At the r2SCAN ΔSCF level, a Ga atom (with a share of the trapped electrons; neighbours O at 1.84, 1.90 and 1.99 Å; nearest metal In at 2.53 Å; 2.38 Å from the defect) at interstitial H (charge -1; as a hydroxyl; nearest metals Ga at 2.4 Å, Ga at 2.4 Å, Zn at 2.5 Å, In at 3.1 Å and In at 3.2 Å) in amorphous phase of InGaZnO4 (3 K/ps quench) (remark: not checked against measurements; a learned potential made the glass; metals trap two of the electrons, and in HSE06 such forms are almost never as stable as charge +1; includes a lasting rearrangement of the glass; without the cell's charged background, about 0.2 eV higher per unit of positive charge) shows a core-level Ga 2p binding-energy shift (relative to its element's mean in the defect-free film) of -0.38 eV.